First-principles data

DFT (r2SCAN) predicts that orthorhombic Cu11NiPt4 (No. 69) has a lattice parameter along the a axis of 7.356 Å, a b of 7.358 Å and a lattice parameter c of 14.69 Å.
DFT (r2SCAN) predicts that the Ga_Zn defect in monoclinic MoZnO4 (No. 13) (1 in every 4 substituted) has a lattice parameter along the a axis of 4.636 Å, a b of 5.696 Å, a lattice parameter c of 4.885 Å, a ⟨d_NN⟩ (dopant site, 6-fold coordination) of 2.012 Å and a change in average atomic volume of -1.343 %.
DFT (r2SCAN) gives the Ir_Pd defect (site 1 of 3) in orthorhombic Ni2Pd4Ge2Si (No. 38) (1 in every 16 substituted) a lattice parameter along the a axis of 3.549 Å, a b of 10.72 Å, a lattice parameter c of 6.448 Å, a ⟨d_NN⟩ (dopant site, 11-fold coordination) of 2.697 Å and a change in average atomic volume of 0.002 %.
DFT (r2SCAN) predicts that the Pd_Co defect (11-fold site) in hexagonal Co6CaAs4 (No. 187) (1 in every 18 substituted) has a lattice parameter along the a axis of 6.792 Å, a lattice parameter c of 3.635 Å, a ⟨d_NN⟩ (dopant site, 11-fold coordination) of 2.650 Å and a change in average atomic volume of 1.606 %.
DFT (r2SCAN) predicts that the In_Sn defect in rhombohedral SnCdTl2Cl6 (No. 146) (1 in every 4 substituted) has a lattice parameter along the a axis of 7.454 Å, a lattice parameter c of 18.24 Å, a ⟨d_NN⟩ (dopant site, 6-fold coordination) of 2.672 Å and a change in average atomic volume of -2.418 %.
DFT (PBEsol) gives the Co_V defect in rhombohedral VZr3N4 (No. 166) (1 in every 4 substituted) a lattice parameter along the a axis of 3.177 Å, a lattice parameter c of 30.22 Å, a ⟨d_NN⟩ (dopant site, 6-fold coordination) of 2.182 Å and a change in average atomic volume of 0.538 %.
DFT (r2SCAN) gives orthorhombic ZnCd3S2Te2 (No. 25) a lattice parameter along the a axis of 4.298 Å, a b of 4.351 Å and a lattice parameter c of 12.13 Å.
DFT (r2SCAN) gives monoclinic Mo5Nb3CN7 (No. 6) a lattice parameter along the a axis of 4.991 Å, a b of 2.890 Å and a lattice parameter c of 11.47 Å.
DFT (r2SCAN) predicts that rhombohedral AlGa3As3Sb (No. 160) has a lattice parameter along the a axis of 4.094 Å and a lattice parameter c of 40.15 Å.
DFT (r2SCAN) gives HfMoSb (I4/mmm) a lattice parameter along the a axis of 4.369 Å and a lattice parameter c of 13.26 Å.
DFT (r2SCAN) gives Sc10Sb3Te3 (P-62m) a lattice parameter along the a axis of 8.486 Å and a lattice parameter c of 5.844 Å.
DFT (r2SCAN) gives the Ni_Si defect (next to 6 Hf and 2 Si) in monoclinic HfSi2 (No. 15) (1 in every 20 substituted) a lattice parameter along the a axis of 3.664 Å, a b of 14.49 Å, a lattice parameter c of 3.652 Å, a ⟨d_NN⟩ (dopant site, 8-fold coordination) of 2.640 Å and a change in average atomic volume of -0.212 %.
DFT (r2SCAN) gives tetragonal Sn5AuSb4 (No. 139) a lattice parameter along the a axis of 4.286 Å, a lattice parameter c of 30.16 Å, a crystallographic density D_x of 7.657 g/cm^3, a mean nearest-neighbour (NN) spacing of 2.960 Å and a smallest interatomic separation of 2.794 Å.
DFT (PBEsol) gives the Ru_Os defect in tetragonal Os2GdSi2 (No. 139) (1 in every 10 substituted) a lattice parameter along the a axis of 4.131 Å, a lattice parameter c of 9.692 Å, a ⟨d_NN⟩ (dopant site, 4-fold coordination) of 2.368 Å and a change in average atomic volume of -0.075 %.
r2SCAN+rVV10 predicts that monoclinic Pt2S2SeTe (No. 8) has a lattice parameter along the a axis of 12.41 Å, a b of 3.710 Å and a lattice parameter c of 12.51 Å.
DFT (r2SCAN) predicts that the Pt_Au defect in hexagonal AuLaAs (No. 194) (1 in every 8 substituted) has a lattice parameter along the a axis of 4.395 Å, a lattice parameter c of 8.536 Å, a ⟨d_NN⟩ (dopant site, 3-fold coordination) of 2.490 Å and a change in average atomic volume of -0.536 %.
DFT (r2SCAN) gives the S_Se defect in rhombohedral ScYSe2 (No. 166) (1 in every 14 substituted) a lattice parameter along the a axis of 3.964 Å, a lattice parameter c of 19.38 Å, a ⟨d_NN⟩ (dopant site, 6-fold coordination) of 2.591 Å and a change in average atomic volume of -0.619 %.
DFT (r2SCAN) predicts that the I_Br defect in a sheet of At2Br (1 in every 12 substituted) (remark: doubtful: two programs disagree under PBEsol) has a lattice parameter along the a axis of 4.734 Å.
DFT (r2SCAN) predicts that SrMgIrO6 (P312) has a lattice parameter along the a axis of 5.207 Å and a lattice parameter c of 5.294 Å.
r2SCAN+rVV10 predicts that the Sb_W defect (10-fold site) in orthorhombic WNbS3Te (No. 25) (1 in every 4 substituted) has a lattice parameter along the a axis of 3.321 Å, a b of 13.41 Å, a lattice parameter c of 5.794 Å, a ⟨d_NN⟩ (dopant site, 2-fold coordination) of 2.513 Å and a change in average atomic volume of 3.107 %.
DFT (r2SCAN) gives the Si_N defect in rhombohedral HfMgN2 (No. 166) (1 in every 14 substituted) a lattice parameter along the a axis of 3.239 Å, a lattice parameter c of 15.48 Å, a ⟨d_NN⟩ (dopant site, 6-fold coordination) of 2.498 Å and a change in average atomic volume of 5.360 %.
DFT (r2SCAN) gives rhombohedral GaIn8Mg6 (No. 148) a lattice parameter along the a axis of 8.313 Å, a lattice parameter c of 18.04 Å, a crystallographic density D_x of 5.231 g/cm^3, a mean nearest-neighbour (NN) spacing of 2.996 Å and a smallest interatomic separation of 2.977 Å.
DFT (r2SCAN) predicts that Mo2Si (I4/mcm) has a lattice parameter along the a axis of 5.932 Å and a lattice parameter c of 4.919 Å.
DFT (r2SCAN) gives the Pb_Ag defect in monoclinic GaCdAgTe3 (No. 8) (1 in every 6 substituted) a lattice parameter along the a axis of 15.01 Å, a b of 4.554 Å, a lattice parameter c of 6.466 Å, a ⟨d_NN⟩ (dopant site, 4-fold coordination) of 3.109 Å and a change in average atomic volume of 2.912 %.